Calculated properties

[PBE+D3(BJ)] Hf3V2Se8Te2 (P3m1), +1.5% uniaxial strain along [1-100]: average transverse strain = -0.340 %
[GGA-PBE] K4SbTaO6 (P3), -4.5% uniaxial strain along [0001]: average transverse strain = 0.153 %
[GGA-PBEsol] SrFeCO2 (P4/mmm), -4.5% uniaxial strain along [001]: average transverse strain = 0.804 %
[GGA-PBEsol] WFeCu2Sb2 (P4mm), +1.5% uniaxial strain along [110]: average transverse strain = -0.350 %
[GGA-PBEsol] tetragonal strontium titanate, +1% uniaxial strain along [001]: average transverse strain = -0.288 %
[GGA-PBEsol] Ga4PBi2Sb (I-42m), +4.5% uniaxial strain along [001]: average transverse strain = -1.349 %
[PBE+D3(BJ)] InGa3Se3S (P3m1), +4.5% uniaxial strain along [1-100]: average transverse strain = -1.124 %
[GGA-PBE] VNbO4 (I-4m2), -0.75% uniaxial strain along [001]: average transverse strain = 0.199 %
[GGA-PBE] LiAg2 (P-62m), -3.6% uniaxial strain along [1-100]: average transverse strain = 1.186 %
[r²SCAN] wurtzite indium phosphide, +1% uniaxial strain along [0001]: average transverse strain = -0.213 %
[GGA-PBEsol] MgPbO2 (P4/nmm), +1.6% uniaxial strain along [001]: average transverse strain = -0.059 %
[GGA-PBEsol] Sr2MgWO6 (I4/m), +0.8% uniaxial strain along [001]: average transverse strain = -0.234 %
[GGA-PBEsol] GeSi2C2Sn (P3m1), -0.8% uniaxial strain along [11-20]: average transverse strain = 0.189 %
[GGA-PBE] ordered Ta0.8Nb0.2C (R-3m), -3% uniaxial strain along [0001]: average transverse strain = 0.844 %
[GGA-PBEsol] ordered Sn0.5Si0.5C (P3m1), -1.5% uniaxial strain along [1-100]: average transverse strain = 0.292 %
[GGA-PBE] PtCoOSe (R3m), +2.25% uniaxial strain along [1-100]: average transverse strain = -0.638 %
[GGA-PBEsol] LiSrGaP2 (I-4m2), -1% uniaxial strain along [110]: average transverse strain = 0.292 %
[GGA-PBE] CaPbTi2O6 (P4mm), -0.75% uniaxial strain along [110]: average transverse strain = 0.421 %
[GGA-PBEsol] ordered Hf0.5Zr0.5N (P-6m2), -2.25% uniaxial strain along [1-100]: average transverse strain = 0.516 %
[GGA-PBE] TiMoN2 (P-6m2), -2.4% uniaxial strain along [1-100]: average transverse strain = 0.666 %
[GGA-PBE] Sc2In3GaN6 (P4mm), +1.2% uniaxial strain along [001]: average transverse strain = -0.341 %
[GGA-PBEsol] tin nitride (P31c), -2.4% uniaxial strain along [1-100]: average transverse strain = 0.782 %
[r²SCAN] Ti2Co2GeSi (P-6), +3% uniaxial strain along [0001]: average transverse strain = -0.905 %
[GGA-PBE] YInN2 (P4/mmm), +2% uniaxial strain along [110]: average transverse strain = -0.487 %
[GGA-PBEsol] gallium nitride, +1.5% uniaxial strain along [11-20]: average transverse strain = -0.372 %
[GGA-PBEsol] CuIn2Sn2 (C2/c), -1.5% uniaxial strain along [010] (remark: doubtful): average transverse strain = 0.227 %
[GGA-PBE] hexagonal BaTiO3 (P63/mmc), -1% uniaxial strain along [1-100]: average transverse strain = 0.239 %
[GGA-PBEsol] beta-LaSc3B4O12, -2% uniaxial strain along [1-100]: average transverse strain = 0.789 %
[GGA-PBE] delta-WN (P-6m2), -1.6% uniaxial strain along [1-100]: average transverse strain = 0.408 %
[GGA-PBE] RuRhCo8 (P3m1), -2% uniaxial strain along [11-20]: average transverse strain = 0.562 %
[rev-vdW-DF2] 1T-chromium disulfide, -1.2% uniaxial strain along [1-100]: average transverse strain = 0.345 %
[GGA-PBEsol] Hf4CN3 (R-3m), +3% uniaxial strain along [0001]: average transverse strain = -0.776 %